Calculated properties

Within a collision-limit estimate on ωB97M-V//PBE0-D3(BJ) with Lindemann falloff, the gas-phase reaction cyclo[C(CH2CH3)CH2CH2CH2CH] → cyclo[C(CH2)CH2CH2CH2CH] + CH3 (remark: not checked against measurements) is found to have a log10 of the upper limit to the rate constant in s⁻¹ at 300 °C in 100 Pa of N₂ of -9.8.